DFT results

Compound, Space group, System, Functional, Remark, Result
Pt2BC2, "I4/mmm, No. 139", -, GGA-PBE, -, density of states N(E) averaged over approximately E_F ± 0.2 eV 0.413 states/eV per atom
Nb4CN3, "P-3m1, No. 164", (11-20) plane strained biaxially by -2.4%, LDA, -, density of states N(E) averaged over approximately E_F ± 0.2 eV 0.294 states/eV per atom
Ag3P, "P63/mmc, No. 194", -, GGA-PBEsol, -, density of states N(E) averaged over approximately E_F ± 0.2 eV 0.190 states/eV per atom
TiTaCSi, "R3m, No. 160", under 6 GPa pressure, r²SCAN, -, density of states N(E) averaged over approximately E_F ± 0.2 eV 0.530 states/eV per atom; average band velocity magnitude at E_F 4.799 10⁵ m/s
SrFeCO2, "P4/mmm, No. 123", -, WC, -, density of states N(E) averaged over approximately E_F ± 0.2 eV 0.364 states/eV per atom; DOS spin polarization near E_F -1.02 %; largest local spin magnetic moment μ_spin 1.919 μB
Pt2Si3, "P63/mmc, No. 194", -, LAK, -, density of states N(E) averaged over approximately E_F ± 0.2 eV 0.254 states/eV per atom
ScCu2, I4/mmm, -, AM05, -, density of states N(E) averaged over approximately E_F ± 0.2 eV 0.395 states/eV per atom; average band velocity magnitude at E_F 4.931 10⁵ m/s
rock-salt ZrN, Fm-3m, +1.5% biaxial strain in the (001) plane, GGA-PBEsol, -, density of states N(E) averaged over approximately E_F ± 0.2 eV 0.336 states/eV per atom; average band velocity magnitude at E_F 10.01 10⁵ m/s; energy difference ΔE with respect to the unstrained lattice 10.12 meV atom⁻¹; average of the two in-plane principal stresses (tension taken as positive) 8.992 GPa
HfTaSe4, P2/m, +2.4% biaxial strain in the (100) plane, PBE+D3(BJ), -, density of states N(E) averaged over approximately E_F ± 0.2 eV 0.379 states/eV per atom; energy difference ΔE with respect to the unstrained lattice 11.99 meV atom⁻¹; average of the two in-plane principal stresses (tension taken as positive) 3.399 GPa
WNbTe4, -, "sheet, -1% biaxial strain in its plane", GGA-PBEsol, -, density of states N(E) averaged over approximately E_F ± 0.2 eV 0.268 states/eV per atom; energy difference ΔE with respect to the unstrained lattice 3.024 meV atom⁻¹; mean normal membrane stress (tension positive) -1.290 N/m
MoFe2Al, "Fm-3m, No. 225", -, WC, not the ground state, density of states N(E) averaged over approximately E_F ± 0.2 eV 0.908 states/eV per atom; average band velocity magnitude at E_F 1.803 10⁵ m/s; DOS spin polarization near E_F 83.97 %; largest local spin magnetic moment μ_spin 0.468 μB
MnMoPAs, "P3m1, No. 156", -, GGA-PBEsol, not the ground state, density of states N(E) averaged over approximately E_F ± 0.2 eV 0.594 states/eV per atom; average band velocity magnitude at E_F 3.265 10⁵ m/s; DOS spin polarization near E_F 3.10 %; largest local spin magnetic moment μ_spin 1.850 μB